| compound | case | theory | remark | intrinsic-atomic-orbital (IAO) charge of Ga (ground state) [e] |
|---|---|---|---|---|
| Al2O3 on GaN(0001) | Ga atom (bonded to 1 H at 1.82 Å and 4 N at 1.98 to 2.06 Å; bonded to the added H; 3.4 Å into the GaN from the interface at the Ga face (0001) of GaN) at interstitial H (charge -1; 2.7 Å into the GaN from the interface at the Ga face (0001) of GaN) in a stack | hybrid DFT (HSE06) | one small model of the interface; the glass has partly ordered | 0.81 |